Computed values

Within HSE06, a 2D sheet of TiSn3Se8 (uniaxially strained in-plane by +1.5%, normal to a shortest lattice vector) is found to have an ionisation energy of 6.25 eV. A sheet of Al2TeSe was studied in HSE06 (remark: doubtful), where its ionisation energy equals 5.94 eV.